Computed values

Compound	Space group	Case	Functional	Result	experiment
orthorhombic Sn2Cr2S5	Cmcm	-	r2SCAN+rVV10	total magnetic moment per atom 0.67 μB/atom	-
orthorhombic B2CO5	Cmc21	-	r2SCAN meta-GGA	formation enthalpy -1.89 eV per atom	-
rhombohedral SnCdAs2	R-3m	-	r2SCAN+rVV10	total magnetic moment per atom 0.00 μB/atom	-
orthorhombic NbNi2Si	Pmn21	-	r2SCAN meta-GGA	formation enthalpy -0.55 eV per atom	-
Y12Fe5Pb	Immm	-	r2SCAN meta-GGA	ρ 5.55 g cm⁻³; E_hull (compound itself excluded from the hull) 77 meV atom⁻¹; E_coh 4.25 eV per atom; density of states at the Fermi energy 0.66 per eV per atom	-
monoclinic Ir2O5	C2/c	-	r2SCAN+rVV10	maximum local magnetic moment 0.26 μB; magnetization 0.00 T; unsigned degree of spin polarisation at EF 0.00 %; energy of the lowest non-ferromagnetic order relative to the ferromagnetic state -11 meV per magnetic atom	-
rhombohedral BeCO3	R-3c	-	r2SCAN meta-GGA	shear modulus G 69 GPa; Young's modulus E 182 GPa	-
B1 LiF	-	-	r2SCAN0	calculated bandgap energy 13.31 eV	band gap = 13.6 eV (direct)
orthorhombic GaScTe2Se	Pnma	-	r2SCAN+rVV10	cell volume per atom 30.8 Å^3/atom	-
L10 PdFe	P4/mmm	(1 1 0)-oriented surface	r2SCAN meta-GGA	surface energy per unit area 1.95 J m⁻²	-
trigonal Rh2OS2	P3221	-	r2SCAN+rVV10	formation enthalpy -0.75 eV per atom	-
tetragonal SnCuTi2	I4/mmm	-	r2SCAN meta-GGA	ρ 6.94 g cm⁻³; E_hull (compound itself excluded from the hull) 62 meV atom⁻¹; E_coh 4.39 eV per atom; density of states at the Fermi energy 0.51 per eV per atom	-
CdAl3Sb5	P2/c	-	r2SCAN+rVV10	calculated bandgap energy 0.00 eV	-
trigonal Sc4BBi2	P-3m1	-	r2SCAN meta-GGA	ρ 6.29 g cm⁻³; E_coh 4.50 eV per atom; density of states at the Fermi energy 0.52 per eV per atom	-
tetragonal PtNi2Fe4	P4/mmm	-	r2SCAN meta-GGA	ρ 10.49 g cm⁻³; E_hull (compound itself excluded from the hull) 35 meV atom⁻¹; E_coh 4.95 eV per atom; density of states at the Fermi energy 0.70 per eV per atom	-
orthorhombic BeMg2F6	Pnma	-	r2SCAN+U	cell volume per atom 10.5 Å^3/atom	-